Calculated properties

Q: What does HSE06+D3 give for GaInHgSe4 in I-4?
A: The calculated direct band gap is 1.72 eV, the density is 6.44 g/cc and the energy relative to competing phases is -5 meV/atom.

Q: What does r2SCAN give for Ba2RuO6B in R3m?
A: The calculated direct band gap is 1.44 eV.